Calculated properties

According to PBEsol on r2SCAN geometries, La dissolved in Au (space group Fm-3m) (remark: the same calculation in r2SCAN missed its lab check on differences between solutes) has an equilibrium activation enthalpy of vacancy-assisted diffusion, with its most stable site as the zero of energy of 0.76 eV.

According to r2SCAN with half a core hole, an O atom (neighbours Ga at 1.85 Å (which has 4 O), Ga at 1.86 Å (4 O), In at 2.13 Å (5 O); 3.92 Å from the defect) at an O vacancy (charge 0; the missing O was bonded to 1 In and 3 Ga; nearest metals In at 1.8 Å, Ga at 2.0 Å, Ga at 2.3 Å, Ga at 2.3 Å and Zn at 3.5 Å) in amorphous 2:3:1 indium-gallium-zinc oxide (broadening width 1 eV, energies corrected to reproduce the experimental peak in ZnO) (remark: not checked against measurements; a learned potential made the glass) has an O K-edge absorption cross section at the 1st of 2 peaks of 1.29 Mb and an O K-edge XANES peak height (absolute cross section, 2nd of 2 peaks) of 1.23 Mb.

According to LAK ΔSCF on r2SCAN geometries, an O atom (neighbours Ga at 1.84 Å (which has 4 O), In at 2.02 Å (4 O), In at 2.25 Å (4 O); 3.62 Å from the defect) at an O vacancy holding one H (charge -1; as H on metal; the missing O was bonded to 1 In and 2 Ga; nearest metals Ga at 1.6 Å, In at 1.7 Å, Ga at 2.1 Å, Ga at 3.2 Å and Ga at 3.8 Å) in amorphous In-Ga oxide (In:Ga = 1:2) (remark: not checked against measurements; a learned potential made the glass; metals trap two of the electrons, and in HSE06 such forms are almost never as stable as charge +1; without the cell's charged background, about 0.2 eV higher per unit of positive charge) has a core-electron binding energy shift ΔCEBE of O 1s from the O mean in the defect-free film of -0.18 eV.

At the r2SCAN ΔSCF on r2SCAN+rVV10 geometries level, an As atom (bonded to 3 H, and to Zr of the surface) of intact adsorbed AsH3 on hydroxylated monoclinic ZrO2(-111) surface (4.5 bridging OH/nm²) (θ = 0.75 nm⁻²) (remark: not checked against measurements) shows an As 3d5/2 core-level shift with respect to As bound to 3 H atoms in gaseous AsH3 of -0.95 eV, an As 3d5/2 CLS in the initial-state approximation, relative to As bonded to 3 H in an isolated AsH3 molecule of 0.53 eV and an electronic relaxation part of the arsenic 3d5/2 XPS shift, referenced to As attached to 3 H in AsH3 vapour of -1.48 eV.

According to r2SCAN+rVV10//rev-vdW-DF2, the reaction Mo((CH3)3CN)2(N(CH3)2)2* → Mo((CH3)3CN)(N(CH3)2)2* + (CH3)3CN* on Mo(321) precovered with 5.4 CO per nm² (1.67 nm² cell) (remark: the same calculation in rev-vdW-DF2 missed its lab check on clean surfaces' barriers; the barrier may be far too high, as the path may not begin at the reactant's lowest pose; the layer rearranges into a higher form than its reference, and a lower one may exist) has a barrier height from the adsorbed reactant to the transition state of 0.64 eV and a TS energy vs. gas-phase reactant of -3.13 eV.

At the HSE06 level, Ga on Zn's site in MgZn3Se4 (space group P-43m) (an ordered alloy, with the pure elements as reservoirs) (remark: not checked against measurements) shows a formation energy (E_F = E_g/2) of 0.30 eV, a favoured charge state with the Fermi energy at the middle of the band gap of 1 e and a formation energy at the VBM for charge state +1 of -1.01 eV.

According to r2SCAN, the Ta interstitial (Ta_{i}) in β-Si3N4 (space group P6_3/m) (μ_tot(q = +1) = 2 μB, μ_tot(q = 0) = 1 μB) (remark: from an extrapolated curve; such barriers missed their lab check, and real ones can be far lower) has a classical hole capture barrier at charge 0 from the configuration coordinate diagram of 2.04 eV.

According to HSE06, substitutional C on the Al site complexed with substitutional Y on the Al site (CAl–YAl) in alpha-Al2O3 (charge 0, spin 1/2, about C1 symmetry, nucleus: Al with 6 O at 1.78 to 2.18 Å, 3.16 Å from the atom with the most spin, mean of 2 alike) (remark: the isotropic part lacks core polarization) has a principal ²⁷Al hyperfine coupling of smallest magnitude of 13.3 MHz, a ²⁷Al principal hyperfine constant A_ii (middle in magnitude) of 13.5 MHz and an aluminum-27 A-tensor principal value with the largest magnitude of 17.5 MHz.

According to r2SCAN with half a core hole, an O atom (of a hydroxyl; neighbours Ga at 1.83 Å (which has 4 O), Zn at 1.92 Å (4 O); H at 0.981 Å; 0.98 Å from the defect) at interstitial H (charge +1; as a hydroxyl; nearest metals Ga at 2.4 Å, Zn at 2.6 Å, Ga at 2.7 Å, Ga at 2.9 Å and Zn at 3.0 Å) in amorphous In-Ga-Zn oxide (In:Ga:Zn = 1:3:2) (remark: such values missed their lab check; a learned potential made the glass) has an O K-edge XAS onset shift vs. the same atom in the defect-free structure of 2.24 eV and an O K-edge XAS spectral centroid relative to that of the same atom in the absence of the defect of 1.53 eV.

At the BEEF-vdW on rev-vdW-DF2 geometries level, an ordered monolayer of the carboxylic acid C13H26O2 (R-COOH → RCOO* + ½ H2, R = dodecyl) on pristine (110) facet of Cu (grafting density 5.58 molecules/nm², 1 per simulation cell) (remark: not checked against measurements; a thicker slab binds a little more weakly) shows a grafting energy per molecule from the vapour onto the ungrafted surface (favourable when negative) of -1.41 eV.

According to LAK + Landauer transport, the Σ3 (55-1)‖(117)[1-10] asymmetric tilt grain boundary in CsCl-type IrAl (remark: the same calculation in r2SCAN missed its lab check on pure metals' clean boundaries; a lower structure may exist; may not be converged) has a RA of 10.9 fΩ m², a mean reflection coefficient for electrons arriving from the (55-1) grain of 75.2 %, a mean reflection coefficient for electrons arriving from the (117) grain of 76.0 % and a Landauer conductance divided by cross-sectional area of 0.06962 ×10¹⁵ S/m².

At the r2SCAN level, S at the (11-22)[1-100] symmetric tilt grain boundary in hcp Ru (substituting on the most open Ru site, one solute atom per 0.95 nm²) (remark: this method missed its lab check) shows a segregation energy ΔE_seg from a bulk Ru substitutional site (negative if bound) of -0.36 eV.

At the DD-PBE0 on r2SCAN geometries level, W interstitial in hydrogenated amorphous silicon nitride (a-SiN:H, 20 at.% H) (in charge state +1, E_F = (E_VBM + E_CBM)/2, averaged over the most favourable site per cell) (remark: not checked against measurements; the glass is a bond-switching model) shows a solution energy relative to a free W atom of -4.79 eV.

According to BEEF-vdW on rev-vdW-DF2 geometries, an ordered monolayer of the phosphonic acid C4H11O3P (R-PO(OH)2 → RPO3H* + ½ H2, R = butyl) on bare θ-TaN(0001), ending in Ta (grafting density 4.48 molecules/nm², 1 per simulation cell) (remark: not checked against measurements) has a work function of the surface without the monolayer of 5.26 eV.

At the r2SCAN molecular dynamics level, the recoil ejection of SiH from the surface of Si(111) with a monolayer of H in on-top sites (one per top-layer Si) (single MD trajectory, SiH launched as one body with 10.3 eV at 50° to the outward normal in a random unobstructed azimuth, anchored by 3 Si-Si bonds, Si 1.50 Å under the highest atom, 1.15 nm² cell, 0 K) shows a pull-back force on SiH at 117.46 fs of 1.06 eV/Å, a pull-back force on SiH at 156.97 fs of 0.12 eV/Å and a pull-back force on SiH at 212.06 fs of 0.14 eV/Å.

According to transition-state theory on r2SCAN+rVV10, the reaction GeH3Cl(g) → GeH3* + Cl* (dissociative adsorption) at the two atoms of one dimer (bare Ge and bare Ge) on otherwise H-covered Ge(001)-2×1 (2.56 nm² cell) (remark: this method missed its lab check on barriers) has a log10 of the gas-surface reaction rate in s⁻¹ per free site at a reactant gas pressure of 1 Torr and 300 °C of 2.6, a log10 of the gas-surface reaction rate in s⁻¹ per free site at a reactant gas pressure of 1 Torr and 400 °C of 2.5, a log10 of the gas-surface reaction rate in s⁻¹ per free site at a reactant gas pressure of 1 Torr and 500 °C of 2.4, a log10(k/s⁻¹) from the adsorbed state at 300 °C of 8.4, a log10(k/s⁻¹) from the adsorbed state at 400 °C of 9.0 and a log10(k/s⁻¹) from the adsorbed state at 500 °C of 9.5.

At the HSE06 level, N on O's site with added H near the interface of amorphous HfO2 on amorphous InGaZn4O7 (0.5 Å into the amorphous InGaZn4O7 from interface 1) (remark: one site in one model; the defect moves or rebonds away from this site; the passivant doesn't stay bonded at the defect; includes a wider rearrangement of the stack; its depth differs with its charge; not checked against measurements) shows a binding energy E_b referenced to an isolated H atom, positive for a bound state, with the defect charge unchanged at +3 of 3.28 eV.

At the CCSD(T)//ωB97X-D3(BJ) level, the gas-phase dissociative electron attachment e⁻ + Si(NEtMe)(OMe)2 → Si(OMe)2 + NEtMe⁻ (remark: not checked against measurements) shows a thermochemical onset at 0 K of 1.32 eV.

At the HSE06-D3(BJ) level, the band of the Si-O stretch of OH bonded to Si (mixed with the motion of the slab's own bonds; the lower in wavenumber of 2 such; 2 modes per cell) at the reacting site after the step O-SiMe3* + SiCl4 → O-SiCl3* + SiMe3Cl (earlier: SiMe3(NMe2) binds at O-H and loses NMe2 as HNMe2) on (101) surface of α-cristobalite SiO2 with 4.9 Q³ silanols/nm² (1.6 nm² surface cell) (remark: such values missed their lab check in r2SCAN+rVV10; the product may have lower forms) shows an intensity-weighted band center in the harmonic approximation of 957 1/cm.

At the DD-PBE0 on HSE06 geometries level, substitutional Ga on the Si site complexed with the O interstitial (Ga_{Si}–O_{i}) in 4H-SiC (4H polytype, charge 0, spin 1/2, on the quasi-cubic site of Si, about Cs symmetry, nucleus: O with 1 C at 1.35 Å, 1 Si at 1.65 Å and 1 Ga at 2.01 Å, part of the defect, 1.35 Å from the atom with the most spin) shows an a_iso(¹⁷O) of -26.3 MHz, an anisotropic ¹⁷O hyperfine coupling constant b (A∥ = a + 2b) of -17.4 MHz, a quadrupolar coupling constant χ of oxygen-17 of 8.08 MHz and a Voronoi spin population of the atom of 0.096 electrons.

At the PBEsol on HSE06 geometries level, Mn on Ga's site next to interstitial F in wurtzite GaN (space group P63mc) (charge -1, spin 2, about Cs symmetry, nucleus: Ga with 4 N at 1.89 to 1.96 Å, 3.22 Å from the atom with the most spin, mean of 2 alike) (remark: the isotropic part lacks core polarization) shows a Fermi contact term for ⁶⁹Ga of 13.0 MHz and a b(⁶⁹Ga) (axial hf term, A∥ = a + 2b) of 0.75 MHz.

At the HSE06 on r2SCAN geometries level, a Zn atom (bonded to 4 O; 3.98 Å from the defect) at an O vacancy holding one H (charge +1; as H on metal; the missing O was bonded to 2 Ga and 1 Zn; nearest metals Ga at 1.7 Å, Zn at 1.8 Å, Ga at 3.0 Å, Zn at 3.3 Å and Ga at 3.5 Å) in a-Ga-Zn-O (cation ratio Ga:Zn = 2:1) (remark: such values missed their lab check; a learned potential made the glass) shows a ⁶⁷Zn NQCC (C_Q) of 15.8 MHz.

At the r2SCAN+rVV10 on rev-vdW-DF2 geometries level, an ordered monolayer of the sulfonic acid C4H10O3S (R-SO3H → RSO3* + ½ H2, R = butyl) on pristine (110) facet of Ta (grafting density 3.72 molecules/nm², 2 per simulation cell) (remark: not checked against measurements) shows a grafting energy per molecule from the vapour onto the ungrafted surface (favourable when negative) of -3.02 eV and a work function of the surface without the monolayer of 5.02 eV.

At the rev-vdW-DF2 level, an ordered monolayer of the thiol C11H24S (R-SH → RS* + ½ H2, R = undecyl) on pristine (111) facet of Ni (grafting density 5.5 molecules/nm², 2 per simulation cell) (remark: this kind of calculation missed its lab check; such tilts were far too large) shows an average angle between the molecular tails and the surface normal of 20.5 °.